DFT results

crystal; symmetry; case; functional; result
Ge1 Se3 Tm4; No. 139; -; r2SCAN+rVV10; "elastic shear modulus 57 GPa; elastic modulus 140 GPa"
Ba1 Pb3 Te4; No. 65; -; r2SCAN+rVV10; bulk modulus 41 GPa
o-Zr₃N₄; -; (100)-oriented surface; r2SCAN+D4; specific surface energy 1.77 J m⁻²
BiSbS3; Pnma; -; HSE; calculated band gap 1.71 eV